Calculated properties

Q: What does r2SCAN+rVV10 give for iridium diboride (IrB₂) (R-3m)?
A: The density ρ is 12.74 g cm⁻³, the cohesive energy (E_coh) is 6.77 eV per atom and the DOS(EF) is 0.50 per eV per atom.